r²SCAN run on wurtzite AlN with Ca on 25% of the cation sites and Ta on 12.5% of the cation sites, stress-free, one quasi-random Al30Ca12Ta6N48 cell (remark: the same calculation in r2SCAN+rVV10 missed its lab check) finished: optical permittivity perpendicular to c = 5.04, optical permittivity along c = 5.22
DFT-LDA run on wurtzite Al0.83Sc0.17N with Y on 12.5% of the cation sites, stress-free, one quasi-random Al34Sc8Y6N48 cell (remark: the same calculation in r2SCAN+rVV10 missed its lab check) finished: optical permittivity perpendicular to c = 5.35, optical permittivity along c = 5.59
r²SCAN run on wurtzite Al0.75Sc0.25N alloyed with Zn and Si at 4.17% and 4.17% of the cation sites, respectively, fully relaxed, single Al32Sc12Si2Zn2N48 SQS (remark: the same calculation in r2SCAN+rVV10 missed its lab check) finished: optical permittivity perpendicular to c = 4.85, optical permittivity along c = 5.07
r²SCAN+rVV10 run on wurtzite GaN alloyed with Sc at 25% of the cation sites, (0001) film, -2% biaxial strain, one Ga36Sc12N48 SQS (remark: this method missed its lab check) finished: optical permittivity perpendicular to c = 5.60, optical permittivity along c = 5.82
r²SCAN+rVV10 run on wurtzite AlN with Gd on 8.33% of the cation sites, (0001) film at +3% biaxial strain, one quasi-random Al44Gd4N48 cell (remark: this method missed its lab check) finished: optical permittivity perpendicular to c = 4.60, optical permittivity along c = 4.72
HSE run on wurtzite-type AlN with Sc substituting 25% of the cations in c-axis-oriented columns, unstrained Al36Sc12N48 supercell (remark: the same calculation in r2SCAN+rVV10 missed its lab check) finished: optical permittivity perpendicular to c = 4.61, optical permittivity along c = 4.77
r²SCAN run on cation-deficient wurtzite ZnO with 4.17% of cation sites vacant to compensate Sn on 4.17% of cation sites, fully relaxed, single Zn44Sn2O48 SQS (remark: the same calculation in r2SCAN+rVV10 missed its lab check) finished: optical permittivity perpendicular to c = 4.37, optical permittivity along c = 4.42
DFT-LDA run on wurtzite Al0.67Sc0.33N alloyed with La at 16.7% of the cation sites, (0001) film, +2% biaxial strain, one Al24Sc16La8N48 SQS (remark: the same calculation in r2SCAN+rVV10 missed its lab check) finished: optical permittivity perpendicular to c = 6.42, optical permittivity along c = 6.64
HSE run on wurtzite GaN alloyed with Li and Hf at 2.08% and 4.17% of the cation sites, respectively, fully relaxed, single Ga45Hf2LiN48 SQS (remark: the same calculation in r2SCAN+rVV10 missed its lab check) finished: optical permittivity perpendicular to c = 5.16, optical permittivity along c = 5.31
DFT-LDA run on wurtzite ZnO with uncompensated vacancies on 6.25% of the O sites, stress-free, Zn48O45 cell (remark: the same calculation in r2SCAN+rVV10 missed its lab check) finished: optical permittivity perpendicular to c = 5.00, optical permittivity along c = 5.11
HSE run on wurtzite ZnO alloyed with Ca at 16.7% of the cation sites, fully relaxed, single Zn40Ca8O48 SQS (remark: the same calculation in r2SCAN+rVV10 missed its lab check) finished: optical permittivity perpendicular to c = 3.58, optical permittivity along c = 3.61
r²SCAN run on wurtzite GaN alloyed with Sc at 66.7% of the cation sites, fully relaxed, single Sc32Ga16N48 SQS (remark: the same calculation in r2SCAN+rVV10 missed its lab check) finished: optical permittivity perpendicular to c = 6.21, optical permittivity along c = 6.75